DFT results

* KNaTaNbO6 in R3m: optB86b-vdW (remark: doubtful: it includes the strain energy of another functional's geometry) energy of mixing from K2TaNbO6 and Na2TaNbO6 in the R3m structure 2.983 meV/atom